Computed values

According to HSE06@PBE, YGe2SbTe5 (space group P3m1) (at 2 GPa) has a calculated smallest direct gap of 0.634 eV. According to r2SCAN meta-GGA, ZrTi2CN2 (space group I4/mmm) (-4.5% biaxial strain in the (110) plane) has a lattice constant a of 3.115 Å, a lattice constant c of 12.47 Å, a density of 6.245 g/cm³, a mean distance to the nearest neighbour of 2.028 Å, a shortest distance from Zr to its first shell of neighbours of 2.127 Å and a longest distance from Zr to its first shell of neighbours of 2.276 Å. At the DFT (PBE) level, HfSiC2 (space group R3m) (remark: doubtful) shows a mean electron mass of 0.63 electron masses. According to revPBE, PbCdCa (space group P-62m) has a density of states within about 0.2 eV of the Fermi level of 0.177 states/eV per atom. According to DFT (PBEsol), silver chromium diselenide (space group R3m) (spins alternating (10-11) planes) has a largest spin moment on one atom of 2.787 μB and an energy relative to the ferromagnetic start of 26.78 meV per Cr atom. In experiments on AgCrSe2 (R3m), the ordered moment is 2.7 μB (for Cr, neutron diffraction). At the DFT (PBEsol) level, Al2GaScO6 (space group R3) (+1% uniaxial strain along [0001]) shows a volume of 10 Å³ per atom. According to r2SCAN meta-GGA, Cd2BaP2 (space group P-3m1) has an elastic constant C33 of 99.66 GPa, an elastic constant C44 of 32.05 GPa, a Poisson's ratio (Hill average) of 0.242, a longitudinal speed of sound in a polycrystal of 4.330 km/s, a transverse speed of sound in a polycrystal of 2.525 km/s and an elastic Debye temperature of 282.3 K. According to DFT (PBE), TiHf2CN2 (space group Imm2) has a density of states within about 0.2 eV of the Fermi level of 0.323 states/eV per atom, a Drude plasma energy (mean over directions) of 6.085 eV and a resistivity times mean free path, ρλ (mean over directions) of 9.693 10⁻¹⁶ Ω m². At the DFT (PBE) level, MoAl3 (space group I4/mmm) (-0.8% uniaxial strain along [110]) shows a density of states within about 0.2 eV of the Fermi level of 0.765 states/eV per atom, a mean Fermi velocity of 3.140 10⁵ m/s, an energy relative to the unstrained cell of 0.838 meV/atom and a uniaxial stress, positive in tension of -2.271 GPa. According to DFT (PBEsol), Co6RhRu (space group Pmm2) (+3.6% shear strain between [010] and [001]) has a calculated band gap of 0.0 eV. At the r2SCAN meta-GGA level, CoCaSi2O6 (space group C2/c) shows a net moment of 0.3 μB per atom. At the DFT (PBEsol) level, FeKBr4 (space group P4/mmm) shows a largest spin moment on one atom of 3.498 μB.